Q: What does r²SCAN+rVV10 give for LaHBr2 in P63/mmc?
A: The E_f is -1.84 eV atom⁻¹.

Task: estimate the r2SCAN meta-GGA result for Ca6YIr2 in No. 15.
Answer: V/N 30.9 Å^3/atom

Q: What does G0W0@HSE06 give for Cs2PtC2 in P-3m1 (start: HSE06)?
A: The lowest direct HSE06+G0W0 bandgap is 2.55 eV and the E_g^dir − E_g (HSE06+G0W0) is 0.00 eV.

Q: What does r²SCAN+U give for K2Fe7O10 in P1?
A: The total magnetic moment per atom is 0.21 μ_B/atom.